Simulation summary

According to HSE06, a (001)-oriented tetragonal intermetallic Ta<sub>2</sub>Mo<sub>3</sub> surface (No. 123) (t<sub>film</sub> = 8.0 Å) (remark: doubtful: it includes the strain energy of another functional's geometry) has a surface energy of 4.21 J/m2.
At the PBEsol level, a (100)-oriented monoclinic calcium zinc germanide CaZn<sub>3</sub>Ge<sub>2</sub> surface (No. 12) (t<sub>film</sub> = 21.5 Å) shows a surface energy of 0.91 J/m2.
At the PBEsol+U level, a (110)-oriented monoclinic titanium ruthenium oxide TiRuO<sub>3</sub> surface (No. 11) (t<sub>film</sub> = 10.8 Å) (remark: doubtful: it includes the strain energy of another functional's geometry) shows a surface energy of 1.21 J/m2.
According to r2SCAN, a (11-20)-oriented rhombohedral ordered Rb<sub>2</sub>Se<sub>0.5</sub>Te<sub>0.5</sub> surface (No. 166) (t<sub>film</sub> = 8.7 Å) has a surface energy of 0.22 J/m2.